Ge-doped m-ZrO2 (P21/c), 6.25 cat% Ge, on a (111) polar-phase template at 0% epitaxial strain, in its own energetically favored orientation, one Zr30Ge2O64 quasirandom configuration by r²SCAN+rVV10 (remark: not checked against measurements; the monoclinic phase is strongly distorted) -> energy relative to the polar Pca21 film 19.8 meV per formula unit
K adatom on free-standing 1H-MoS2 monolayer with a MoS_6 vacancy, one Mo removed with all six nearest S by rev-vdW-DF2 on r²SCAN+rVV10 geometries (remark: not checked against measurements; the empty opening is metastable) -> barrier to pass through the sheet from where it lands 1.38 eV
clean tungsten (110) surface, reaction HfCp(NMe2)3 → C11H22HfN3* + H* (by C-H scission; HfCp(NMe2)3 = (cyclopentadienyl)tris(dimethylamido)hafnium) at a full inhibitor layer of benzotriazole (bound by benzotriazole → C6H5N3*; 2.0 per nm²), 1.48 nm² slab cell, gas phase at 10 Pa by transition-state theory on optB88-vdW//r²SCAN+rVV10 (remark: not checked against measurements; a product has no bond to the surface, and might desorb; an unconfirmed saddle; assumes that the H is carried off; with estimated vibrations) -> log10 of the net rate per site in s⁻¹, ignoring competing reactions (150 °C) -4.4, log10 of the net rate per site in s⁻¹, ignoring competing reactions (250 °C) -4.8, log10 of the net rate per site in s⁻¹, ignoring competing reactions (350 °C) -5.1
amorphous InGaZnO4, In atom (bonded to 5 O; to 6 O without the defect; 2.41 Å from the defect) at an O vacancy holding two H (charge +2; as one H on metal and a hydroxyl; the missing O was bonded to 3 In and 1 Zn; nearest metals In at 2.0 Å, In at 2.3 Å, In at 2.4 Å, Zn at 2.4 Å and Zn at 3.0 Å) by r2SCAN (remark: not checked against measurements; a learned potential made the glass; without the cell's charged background, about 0.2 eV higher per unit of positive charge; with the core hole its sign may differ) -> initial-state In 1s binding-energy shift (relative to its element's mean in the defect-free film) 0.51 eV, initial-state In 1s binding-energy shift (relative to the same atom without the defect) 0.60 eV
Ru(Me-amd)2(CO)2 adsorbed on Ru(0001) precovered with 5.0 O per nm², 1.59 nm² cell, Me-amd: N,N'-dimethylacetamidinate by rev-vdW-DF2 -> C-C bond length within the adsorbate 1.49 Å, Ru-C bond length within the adsorbate 2.04 Å, C-O bond length within the adsorbate 1.25 Å
one W atom on substrate-free monolayer 1H-WSe2 with an isolated O_Se point defect in the top Se sublayer, adsorbed from above, 81-atom sheet supercell by HSE06+rVV10 on r²SCAN+rVV10 geometries -> highest filled level relative to the vacuum (on the atom's side) -5.12 eV, lowest empty level relative to the vacuum (on the atom's side) -3.68 eV
clean (001)-oriented C54 TiSi2 surface, C atom (in C2H5; bonded to 3 H and C, and to Ti of the surface) of reacted GaEt3 (split into C4H10Ga (on Si and Ti) and C2H5 (on Si and Ti)), adsorbed at a surface density of 0.64 × 10¹⁴ per cm² by PBEsol ΔSCF on r²SCAN+rVV10 geometries (remark: not checked against measurements; the thin slab distorts; the surface is metastable, as it has a lower form; other products may be lower) -> core-level C 1s binding-energy shift (relative to C bonded to 3 H and C in gaseous GaEt3, after adding the adsorbate-free surface's work function) -1.23 eV
gas-phase abstraction reaction of InCl3 with SiCl3 to give InCl2 and SiCl4 by ωB97X-D3(BJ) -> Hirshfeld charge on the In in the first product 0.52 e, Si-Cl distance (new bond in the second product) 2.02 Å, Si-Cl Mayer bond order (new bond in the second product) 1.25, Hirshfeld charge on the Si in the second product 0.34 e
an O vacancy near the interface of amorphous ZrO2 on amorphous SiO2, 0.8 Å into the amorphous SiO2 from interface 1, total charge +1, reaction: H in the O vacancy → the vacancy + H on a nearby anion by HISS (remark: one path at one site in one model; not checked against measurements) -> forward barrier 1.23 eV, reverse barrier 1.87 eV, reaction energy (final less initial state) -0.64 eV
monoclinic ZrO2 [P21/c], Al on Zr's site, charge -1, no free-carrier scattering, 1e20 defects/cm³ by r²SCAN + T-matrix and Boltzmann transport (remark: this method missed its lab check on dopants that give free carriers; the defect's scattering is probably a little low; the host's anharmonic force constants fit less well than usual) -> mean phonon-defect scattering rate (1.5 THz) 2.0 ns⁻¹, mean phonon-defect scattering rate (2 THz) 6.2 ns⁻¹, mean phonon-defect scattering rate (3 THz) 45 ns⁻¹, mean phonon-defect scattering rate (4 THz) 96 ns⁻¹, mean phonon-defect scattering rate (6 THz) 100 ns⁻¹, mean phonon-defect scattering rate (8 THz) 140 ns⁻¹
H-passivated Si(111) surface with one H bonded to each top-layer Si, band of the C-H stretch of CH2 bonded to C and N (the lower in wavenumber of 2 such; 3 modes per cell) at the reacting site after the step Si-H* + Hf(NEtMe)4 → Si-Hf(NEtMe)3* + HNEtMe, supercell cross-section 1.2 nm² by rev-vdW-DF2 (remark: not checked against measurements; the product may have lower forms) -> infrared intensity (per cell, field normal to the surface) 140 km/mol
rutile-phase TiO2 containing 2 Al in place of Ti and 1 vacant O site per 8 formula units, most stable structure found, P1 symmetry, monodomain (101) film epitaxially constrained to SnO2, axes referred to ideal rutile, evaluated at fixed strain and 0 K by r²SCAN+rVV10 with PBEsol's Born charges and ε∞ (remark: this method missed its lab check; the cell is polar, so this may be a frozen ferroelectric's response; undoped rutile TiO2 comes out much too soft) -> lowest principal static permittivity 17.5, middle principal static permittivity 45.1, highest principal static permittivity 126
β-Ga2O3 [C2/m, no. 12], complex formed by an O vacancy and C replacing O, charge -2, at a 4-fold site of O and a 3-fold site of O, C1 symmetry, atom: the defect's C, with 4 Ga as neighbours by r2SCAN -> single-atom (Einstein) wavenumber (stiffest axis, with all other atoms held) 895 cm-1, single-atom (Einstein) wavenumber (middle axis, with all other atoms held) 682 cm-1, single-atom (Einstein) wavenumber (softest axis, with all other atoms held) 646 cm-1
amorphous mixed oxide of indium, gallium and zinc in the atomic proportions 3:1:1, O atom (bonded to 2 In and 1 Ga at 1.81 to 2.17 Å), defect-free, melt-quenched sample 4 by r²SCAN with semicore states (remark: such values missed their lab check; a learned potential made the glass; the sign means little, as η is near 1) -> quadrupole coupling C_Q of ¹⁷O 3.90 MHz
gas-phase DEA reaction TeO(OH) + e⁻ → Te(OH) + O⁻ by B2GP-PLYP-D3(BJ)//ωB97X-D3(BJ) (remark: not checked against measurements) -> thermochemical threshold energy at 0 K 2.42 eV
reaction cyclo[CCHCHCHCH]* → CHCHCHCHC* on Ni/Si-terminated NiSi(010) (axes b < a < c) by harmonic transition-state theory on rev-vdW-DF2 (remark: this method missed its lab check on barriers) -> log10 of the forward rate constant in s⁻¹ (200 °C) -2.0, log10 of the forward rate constant in s⁻¹ (300 °C) 0.5, log10 of the forward rate constant in s⁻¹ (400 °C) 2.2
gas-phase reaction MoF6 + NH3 → MoF5(NH2) + HF by ωB97M(2)//PBE0-D3(BJ) (remark: not checked against measurements) -> reaction enthalpy at 298 K 29.1 kJ/mol
CH3CCH2* → CH2CCH2* + H* on the Al-terminated RuAl(100) surface by harmonic transition-state theory on rev-vdW-DF2 (remark: this method missed its lab check on barriers) -> log10 of the forward rate constant in s⁻¹ (200 °C) 0.4, log10 of the forward rate constant in s⁻¹ (300 °C) 2.4, log10 of the forward rate constant in s⁻¹ (400 °C) 3.8, log10 of the backward rate constant in s⁻¹ (300 °C, per site at unit coverages) 3.4
gaseous InH2F, name: fluorodihydridoindium by ωB97X-D3(BJ) -> harmonic wavenumber (mode 1 of 6 in ascending order) 416 cm-1, harmonic wavenumber (mode 2 of 6 in ascending order) 551 cm-1, harmonic wavenumber (mode 3 of 6 in ascending order) 566 cm-1, harmonic wavenumber (mode 4 of 6 in ascending order) 611 cm-1, harmonic wavenumber (mode 5 of 6 in ascending order) 1925 cm-1, harmonic wavenumber (mode 6 of 6 in ascending order) 1926 cm-1
reaction C2* → 2 C* on Mo(110) precovered with 10.7 O per nm², cell cross-section 1.12 nm^2 by rev-vdW-DF2 (remark: not checked against measurements; the layer rearranges into a higher form than its reference, and a lower one may exist; the layer has a lower arrangement that the search missed) -> reaction energy (each species adsorbed separately) -1.60 eV
anatase polymorph of TiO2 with substitution of 1 Ti by B and 1 O by F in every 8 formula units, lowest-energy config. found, stress σ = 0, s.g. P1 by PBEsol (remark: not checked against measurements) -> lowest zone-center optical phonon (24-atom cell, no LO-TO splitting) 66 cm-1, highest zone-center optical phonon (24-atom cell, no LO-TO splitting) 1269 cm-1
LaPdSb2 [P4/nmm, no. 129], r2SCAN lattice parameters and atomic positions by LAK + Boltzmann transport with a constant mean free path (remark: the same calculation in r2SCAN missed its lab check; without dispersion, so weakly bound layers or chains may lie too far apart; the mean Hall coefficient's sign depends on the scattering that is assumed; so anisotropic that a polycrystal's value can lie far from the mean) -> ordinary weak-field Hall coefficient at 295 K (negative if electron-like) (field along a) 6.21 ×10⁻¹⁰ m³/C, ordinary weak-field Hall coefficient at 295 K (negative if electron-like) (field along c) 2.86 ×10⁻¹⁰ m³/C, ordinary weak-field Hall coefficient at 295 K (negative if electron-like) (averaged over directions) 5.09 ×10⁻¹⁰ m³/C
heavily Sn-doped ZnO (P6₃mc) at a doping level of 8.8×10²⁰ cm⁻³ (2.08% of Zn replaced), ordered array of charge-neutral dopants, undoped r2SCAN cell parameters, dopant point group 3m by r2SCAN (remark: not checked against measurements) -> mean nearest-neighbor distance of Sn 2.133 Å, shortest nearest-neighbor distance of Sn 2.118 Å, longest nearest-neighbor distance of Sn 2.177 Å, displacement of Sn from the lattice site 0.07 Å, mean nearest-neighbor distance of the replaced atom in the undoped host 1.973 Å
gas-phase dissociative electron attachment e⁻ + GeMe3(NEt2) → GeMe3 + NEt2⁻ by ωB97M-V//ωB97X-D3(BJ) (remark: not checked against measurements) -> thermochemical threshold energy at 0 K 2.52 eV
gas-phase reaction SiMe3(Me-amd) → SiMe3 + Me-amd, Me-amd: N,N'-dimethylacetamidinato by CCSD(T)//PBE0-D3(BJ) (remark: not checked against measurements; the program warned about an electronic state) -> bond dissociation enthalpy at 298 K 419.2 kJ/mol
amorphous mixed oxide of indium, gallium and zinc in the atomic proportions 2:1:3, O atom (bonded to 2 In, 1 Ga and 1 Zn; 3.89 Å from the defect) at interstitial H (charge +1; as a hydroxyl; nearest metals Ga at 2.4 Å, In at 2.6 Å, In at 2.7 Å, In at 2.8 Å and In at 3.1 Å) by r2SCAN (remark: not checked against measurements; a learned potential made the glass; without the cell's charged background, about 0.2 eV higher per unit of positive charge; with the core hole its sign may differ) -> initial-state O 1s binding-energy shift (relative to its element's mean in the defect-free film) 0.06 eV, initial-state O 1s binding-energy shift (relative to the same atom without the defect) 0.03 eV
Zr at the Cu(111)/β-Si3N4(0001) coincidence interface, areal solute density 1/0.50 nm⁻², commensurate 9:1 surface cells, θ = 0°, ε(Si3N4) = -0.3%, -0.3% by r2SCAN (remark: this method missed its lab check; an idealized interface, with no sites tried inside the Si3N4; the conductor would break within itself first; the fracture surfaces are metastable) -> Rice-Wang change in the work of separation per solute atom (negative if embrittling) (solute on the Cu fracture surface) 0.87 eV, change in the work of separation per area (solute on the Cu fracture surface) 0.28 J/m²
vacancy-compensated Fe-doped Pca2₁ HfO2, Fe on 6.25% of cation sites and vacancies on 1.56% of O sites, mechanically free, single Hf30Fe2O63 SQS, monodomain, long axis as 1, polarization as 3, sign of P taken from the fluorite reference by r²SCAN+rVV10 (remark: not checked against measurements) -> piezoelectric constant e33 -1.61 C/m², piezoelectric constant e31 -2.10 C/m², piezoelectric constant e32 -1.69 C/m², piezoelectric constant e15 -0.34 C/m², piezoelectric constant e24 0.57 C/m²
amorphous carbon-doped silicon oxide (SiCOH) with a methyl/Si molar ratio of unity (represented by Si22C22O33H66), reaction Si-O + NH3 → Si-NH2 + H-O of one molecule with one Si-O bond, scission of one 1.63 Å bond chosen for its low-lying transition state, with 3 O and 1 C around the attacked silicon and 2 Si subtending 140° at the leaving oxygen by rev-vdW-DF2 on r²SCAN+rVV10 geometries (remark: not checked against measurements; the glass is a bond-switching model; other bonds change too) -> energy of the molecule beside the bond before it reacts (relative to the free gas and the empty glass) 0.16 eV
amorphous mixed oxide of indium, gallium and zinc in the atomic proportions 1:1:4, Zn atom (bonded to 4 O; 3.89 Å from the defect) at an O vacancy holding one H (charge -1; as H on metal; the missing O was bonded to 4 Zn; nearest metals Zn at 1.1 Å, Zn at 1.6 Å, Zn at 2.2 Å, Zn at 3.2 Å and Zn at 3.3 Å) by LAK on r²SCAN geometries (remark: such values missed their lab check; a learned potential made the glass; metals trap two of the electrons, and in HSE06 such forms are almost never as stable as charge +1; includes a lasting rearrangement of the glass) -> quadrupole coupling C_Q of ⁶⁷Zn 35.1 MHz
hexagonal La2O3 [P-3m1, no. 164], interstitial Ru atom by r²SCAN with HSE06 band edges (remark: a lower state may be missing; such peaks were too low in GaN) -> emission peak if radiative (hole capture at charge +1) 2.02 eV
a-Al2O3 with an OH site density of 7.2 sites/nm², reaction Hf(MeCp)2Me2 → Hf(MeCp)2Me* + Me* (Hf(MeCp)2Me2 = dimethylbis(methylcyclopentadienyl)hafnium), 2.22 nm² slab cell, gas phase at 10 Pa by transition-state theory on r²SCAN+rVV10 (remark: this method missed its lab check on sticking probabilities; a lower path may exist; includes a surface proton's move; one patch of a glass that a learned potential made; the slab has a lower form; with estimated vibrations) -> log10 of the prefactor of the reaction from the adsorbed state in s⁻¹ (250 °C) 11.0, log10 of the rate constant of the reaction from the adsorbed state in s⁻¹ (250 °C) 1.4